Simulation summary

Q: What does r²SCAN shifted to the HSE06 gap give for orthorhombic La4As2O3S6 (#45)?
A: The direct absorption edge (α = 1 μm⁻¹) is 3.25 eV, the calculated absorption onset energy minus bandgap is 0.53 eV, the direct absorption edge (α = 10 μm⁻¹) is 3.76 eV, the α_direct at λ = 589 nm is 0.00 per μm and the ideal solar cell efficiency η (thickness L = 0.5 μm, direct absorption) is 2.2 %.

Q: What does r²SCAN+rVV10 shifted to the HSE06 gap give for triclinic Ca(ClO4)2·4H2O (#2)?
A: The direct absorption edge (α = 1 μm⁻¹) is 8.33 eV, the calculated absorption onset energy minus bandgap is 0.65 eV, the direct absorption edge (α = 10 μm⁻¹) is 9.17 eV, the α_direct at λ = 589 nm is 0.00 per μm and the ideal solar cell efficiency η (thickness L = 0.5 μm, direct absorption) is 0.0 %.

Q: What does r²SCAN+rVV10 shifted to the HSE06 gap give for triclinic C14H12CaN2O10 (#2)?
A: The direct absorption edge (α = 1 μm⁻¹) is 3.83 eV, the calculated absorption onset energy minus bandgap is 0.09 eV, the direct absorption edge (α = 10 μm⁻¹) is 3.91 eV, the α_direct at λ = 589 nm is 0.00 per μm and the ideal solar cell efficiency η (thickness L = 0.5 μm, direct absorption) is 0.3 %.

Q: What does r²SCAN+rVV10 shifted to the HSE06 gap give for tetragonal CeYO2I2 (#99)?
A: The direct absorption edge (α = 1 μm⁻¹) is 3.77 eV, the calculated absorption onset energy minus bandgap is 0.24 eV, the direct absorption edge (α = 10 μm⁻¹) is 6.40 eV, the α_direct at λ = 589 nm is 0.00 per μm and the ideal solar cell efficiency η (thickness L = 0.5 μm, direct absorption) is 0.2 %.

Q: What does r²SCAN+rVV10 shifted to the HSE06 gap give for monoclinic LiPaBr6 (#5)?
A: The direct absorption edge (α = 1 μm⁻¹) is 3.57 eV, the calculated absorption onset energy minus bandgap is 0.29 eV, the direct absorption edge (α = 10 μm⁻¹) is 3.68 eV, the α_direct at λ = 589 nm is 0.00 per μm and the ideal solar cell efficiency η (thickness L = 0.5 μm, direct absorption) is 1.1 %.

Q: What does r²SCAN shifted to the HSE06 gap give for Li2Ag4P6O18·2H2O (P-1)?
A: The direct absorption edge (α = 1 μm⁻¹) is 5.27 eV, the calculated absorption onset energy minus bandgap is 0.98 eV, the direct absorption edge (α = 10 μm⁻¹) is 7.44 eV, the α_direct at λ = 589 nm is 0.00 per μm and the ideal solar cell efficiency η (thickness L = 0.5 μm, direct absorption) is 0.0 %.

Task: estimate the r²SCAN shifted to the HSE06 gap result for monoclinic PuBO3 (#11).
Answer: direct absorption edge (α = 1 μm⁻¹) 3.34 eV, calculated absorption onset energy minus bandgap 0.18 eV, direct absorption edge (α = 10 μm⁻¹) 3.46 eV, α_direct at λ = 589 nm 0.00 per μm and ideal solar cell efficiency η (thickness L = 0.5 μm, direct absorption) 1.9 %

Task: estimate the r²SCAN+U shifted to the HSE06 gap result for monoclinic Mn2(SO4)3 (#15).
Answer: direct absorption edge (α = 1 μm⁻¹) 2.99 eV, calculated absorption onset energy minus bandgap 0.15 eV, direct absorption edge (α = 10 μm⁻¹) 3.19 eV, α_direct at λ = 589 nm 0.00 per μm and ideal solar cell efficiency η (thickness L = 0.5 μm, direct absorption) 4.7 %

Task: estimate the r²SCAN shifted to the HSE06 gap result for CsNa2TaO4 (I-42m).
Answer: direct absorption edge (α = 1 μm⁻¹) 6.12 eV, calculated absorption onset energy minus bandgap 0.80 eV, direct absorption edge (α = 10 μm⁻¹) 7.19 eV, α_direct at λ = 589 nm 0.00 per μm and ideal solar cell efficiency η (thickness L = 0.5 μm, direct absorption) 0.0 %

Q: What does r²SCAN shifted to the HSE06 gap give for monoclinic Ba3LaV3O12 (#8)?
A: The direct absorption edge (α = 1 μm⁻¹) is 5.14 eV, the calculated absorption onset energy minus bandgap is 0.15 eV, the direct absorption edge (α = 10 μm⁻¹) is 5.38 eV, the α_direct at λ = 589 nm is 0.00 per μm and the ideal solar cell efficiency η (thickness L = 0.5 μm, direct absorption) is 0.0 %.

Q: What does r²SCAN shifted to the HSE06 gap give for orthorhombic SrMg2ZnF8 (#65)?
A: The direct absorption edge (α = 1 μm⁻¹) is 8.57 eV, the calculated absorption onset energy minus bandgap is 0.59 eV, the direct absorption edge (α = 10 μm⁻¹) is 9.32 eV, the α_direct at λ = 589 nm is 0.00 per μm and the ideal solar cell efficiency η (thickness L = 0.5 μm, direct absorption) is 0.0 %.

Q: What does r²SCAN shifted to the HSE06 gap give for tetragonal InPaGe2O8 (#119)?
A: The direct absorption edge (α = 1 μm⁻¹) is 4.82 eV, the calculated absorption onset energy minus bandgap is 0.10 eV, the direct absorption edge (α = 10 μm⁻¹) is 4.89 eV, the α_direct at λ = 589 nm is 0.00 per μm and the ideal solar cell efficiency η (thickness L = 0.5 μm, direct absorption) is 0.0 %.

Q: What does r²SCAN shifted to the HSE06 gap give for Ag2Mg(SeO3)2 (C2/m)?
A: The direct absorption edge (α = 1 μm⁻¹) is 3.67 eV, the calculated absorption onset energy minus bandgap is 0.04 eV, the direct absorption edge (α = 10 μm⁻¹) is 4.56 eV, the α_direct at λ = 589 nm is 0.00 per μm and the ideal solar cell efficiency η (thickness L = 0.5 μm, direct absorption) is 0.6 %.

Task: estimate the r²SCAN+U shifted to the HSE06 gap result for Sr2FeTaO6 (P21/c).
Answer: direct absorption edge (α = 1 μm⁻¹) 3.74 eV, calculated absorption onset energy minus bandgap 0.10 eV, direct absorption edge (α = 10 μm⁻¹) 4.26 eV, α_direct at λ = 589 nm 0.00 per μm and ideal solar cell efficiency η (thickness L = 0.5 μm, direct absorption) 0.5 %

Task: estimate the r²SCAN shifted to the HSE06 gap result for Na2InAlF6 (R3).
Answer: direct absorption edge (α = 1 μm⁻¹) 4.95 eV, calculated absorption onset energy minus bandgap 0.27 eV, direct absorption edge (α = 10 μm⁻¹) 5.13 eV, α_direct at λ = 589 nm 0.00 per μm and ideal solar cell efficiency η (thickness L = 0.5 μm, direct absorption) 0.0 %

Task: estimate the r²SCAN+rVV10 shifted to the HSE06 gap result for monoclinic MgB12H12 (#9).
Answer: direct absorption edge (α = 1 μm⁻¹) 6.22 eV, calculated absorption onset energy minus bandgap 0.23 eV, direct absorption edge (α = 10 μm⁻¹) 6.52 eV, α_direct at λ = 589 nm 0.00 per μm and ideal solar cell efficiency η (thickness L = 0.5 μm, direct absorption) 0.0 %

Task: estimate the r²SCAN shifted to the HSE06 gap result for Gd4O4(BO3)Cl (P21/c).
Answer: direct absorption edge (α = 1 μm⁻¹) 6.40 eV, calculated absorption onset energy minus bandgap 0.26 eV, direct absorption edge (α = 10 μm⁻¹) 6.70 eV, α_direct at λ = 589 nm 0.00 per μm and ideal solar cell efficiency η (thickness L = 0.5 μm, direct absorption) 0.0 %

Q: What does r²SCAN shifted to the HSE06 gap give for tetragonal Tl3BeF5 (#140)?
A: The direct absorption edge (α = 1 μm⁻¹) is 4.82 eV, the calculated absorption onset energy minus bandgap is 0.28 eV, the direct absorption edge (α = 10 μm⁻¹) is 5.00 eV, the α_direct at λ = 589 nm is 0.00 per μm and the ideal solar cell efficiency η (thickness L = 0.5 μm, direct absorption) is 0.0 %.

Q: What does r²SCAN+U shifted to the HSE06 gap give for CoSnTeO6 (P-31c)?
A: The direct absorption edge (α = 1 μm⁻¹) is 3.60 eV, the calculated absorption onset energy minus bandgap is 0.51 eV, the direct absorption edge (α = 10 μm⁻¹) is 4.75 eV, the α_direct at λ = 589 nm is 0.00 per μm and the ideal solar cell efficiency η (thickness L = 0.5 μm, direct absorption) is 0.8 %.

Q: What does r²SCAN shifted to the HSE06 gap give for Er2WO6 (P2/c) (remark: 4f levels left out)?
A: The direct absorption edge (α = 1 μm⁻¹) is 4.85 eV, the calculated absorption onset energy minus bandgap is 0.01 eV, the direct absorption edge (α = 10 μm⁻¹) is 5.02 eV, the α_direct at λ = 589 nm is 0.00 per μm and the ideal solar cell efficiency η (thickness L = 0.5 μm, direct absorption) is 0.0 %.

Task: estimate the r²SCAN+U shifted to the HSE06 gap result for CH3CeO7S (P41).
Answer: direct absorption edge (α = 1 μm⁻¹) 5.39 eV, calculated absorption onset energy minus bandgap 0.73 eV, direct absorption edge (α = 10 μm⁻¹) 7.23 eV, α_direct at λ = 589 nm 0.00 per μm and ideal solar cell efficiency η (thickness L = 0.5 μm, direct absorption) 0.0 %

Task: estimate the r²SCAN shifted to the HSE06 gap result for monoclinic Cs3AlTi2O7 (#15).
Answer: direct absorption edge (α = 1 μm⁻¹) 6.04 eV, calculated absorption onset energy minus bandgap 0.13 eV, direct absorption edge (α = 10 μm⁻¹) 6.18 eV, α_direct at λ = 589 nm 0.00 per μm and ideal solar cell efficiency η (thickness L = 0.5 μm, direct absorption) 0.0 %

Q: What does r²SCAN+rVV10 shifted to the HSE06 gap give for tetragonal AuAlSe2 (#121)?
A: The direct absorption edge (α = 1 μm⁻¹) is 2.83 eV, the calculated absorption onset energy minus bandgap is 0.02 eV, the direct absorption edge (α = 10 μm⁻¹) is 3.31 eV, the α_direct at λ = 589 nm is 0.00 per μm and the ideal solar cell efficiency η (thickness L = 0.5 μm, direct absorption) is 6.6 %.

Q: What does r²SCAN+U shifted to the HSE06 gap give for SrNiF6 (R-3m)?
A: The direct absorption edge (α = 1 μm⁻¹) is 4.20 eV, the calculated absorption onset energy minus bandgap is 0.26 eV, the direct absorption edge (α = 10 μm⁻¹) is 4.53 eV, the α_direct at λ = 589 nm is 0.00 per μm and the ideal solar cell efficiency η (thickness L = 0.5 μm, direct absorption) is 0.0 %.

Q: What does r²SCAN shifted to the HSE06 gap with spin–orbit coupling give for orthorhombic RaPb(SO4)2 (#26)?
A: The direct absorption edge (α = 1 μm⁻¹) is 5.37 eV, the calculated absorption onset energy minus bandgap is 0.00 eV, the direct absorption edge (α = 10 μm⁻¹) is 5.54 eV, the α_direct at λ = 589 nm is 0.00 per μm and the ideal solar cell efficiency η (thickness L = 0.5 μm, direct absorption) is 0.0 %.

Task: estimate the r²SCAN+rVV10 shifted to the HSE06 gap result for triclinic Cs2AsS5 (#2).
Answer: direct absorption edge (α = 1 μm⁻¹) 3.02 eV, calculated absorption onset energy minus bandgap 0.17 eV, direct absorption edge (α = 10 μm⁻¹) 3.32 eV, α_direct at λ = 589 nm 0.00 per μm and ideal solar cell efficiency η (thickness L = 0.5 μm, direct absorption) 4.1 %

Task: estimate the r²SCAN+U shifted to the HSE06 gap result for rhombohedral Li2HgMnCl6 (#146).
Answer: direct absorption edge (α = 1 μm⁻¹) 3.66 eV, calculated absorption onset energy minus bandgap 0.42 eV, direct absorption edge (α = 10 μm⁻¹) 3.85 eV, α_direct at λ = 589 nm 0.00 per μm and ideal solar cell efficiency η (thickness L = 0.5 μm, direct absorption) 0.9 %

Task: estimate the r²SCAN shifted to the HSE06 gap result for monoclinic TlAgV2O6 (#15).
Answer: direct absorption edge (α = 1 μm⁻¹) 3.61 eV, calculated absorption onset energy minus bandgap 0.04 eV, direct absorption edge (α = 10 μm⁻¹) 3.65 eV, α_direct at λ = 589 nm 0.00 per μm and ideal solar cell efficiency η (thickness L = 0.5 μm, direct absorption) 0.8 %

Q: What does r²SCAN shifted to the HSE06 gap give for Ni2In-type SrF2 (P63/mmc)?
A: The direct absorption edge (α = 1 μm⁻¹) is 8.77 eV, the calculated absorption onset energy minus bandgap is 0.48 eV, the direct absorption edge (α = 10 μm⁻¹) is 9.61 eV, the α_direct at λ = 589 nm is 0.00 per μm and the ideal solar cell efficiency η (thickness L = 0.5 μm, direct absorption) is 0.0 %.

Q: What does r²SCAN shifted to the HSE06 gap give for tetragonal Na2GaAlS4 (#82)?
A: The direct absorption edge (α = 1 μm⁻¹) is 4.39 eV, the calculated absorption onset energy minus bandgap is 0.11 eV, the direct absorption edge (α = 10 μm⁻¹) is 5.02 eV, the α_direct at λ = 589 nm is 0.00 per μm and the ideal solar cell efficiency η (thickness L = 0.5 μm, direct absorption) is 0.0 %.

Q: What does r²SCAN shifted to the HSE06 gap give for orthorhombic Mo2O4(P2O7) (#62)?
A: The direct absorption edge (α = 1 μm⁻¹) is 4.43 eV, the calculated absorption onset energy minus bandgap is 0.21 eV, the direct absorption edge (α = 10 μm⁻¹) is 4.69 eV, the α_direct at λ = 589 nm is 0.00 per μm and the ideal solar cell efficiency η (thickness L = 0.5 μm, direct absorption) is 0.0 %.

Task: estimate the r²SCAN+U shifted to the HSE06 gap result for triclinic MgVP2O7 (#2).
Answer: direct absorption edge (α = 1 μm⁻¹) 4.40 eV, calculated absorption onset energy minus bandgap 0.87 eV, direct absorption edge (α = 10 μm⁻¹) 8.02 eV, α_direct at λ = 589 nm 0.00 per μm and ideal solar cell efficiency η (thickness L = 0.5 μm, direct absorption) 0.0 %